Compound	Symmetry	Method	Theoretical band gap [eV]
ordered MgS0.6Te0.2Se0.2	Imm2	MS2	1.2
CaAg2Ga	R-3m	HISS	0.0